{"compound": "InTiSc2O6", "space_group": "R3", "method": "PBEsol", "electronic density of states near the Fermi level (within about 0.2 eV) [states/eV per atom]": 0.418, "spin polarization ratio near the Fermi energy [%]": 65.87, "maximum spin magnetic moment on a single atom [μ_B]": 0.620}
{"compound": "FeNi", "space_group": "P4_2/mmc", "system": "relaxed from Pmmm", "method": "MS-B86bl", "total magnetic moment per atom [μB/atom]": 1.73, "experiment": "Fe0.5Ni0.5 (alloy, Fm-3m): saturation moment per atom 1.56 μB (single crystal, 300 K, disordered, volume magnetization)"}
{"compound": "PtSrS2O", "space_group": "Cmcm", "method": "HSE06", "calculated direct band gap [eV]": 1.573}
{"compound": "Ni2BaSi", "space_group": "P6_3/mmc", "method": "r2SCAN", "remark": "without LO-TO splitting", "ω_max(Γ) [1/cm]": 357}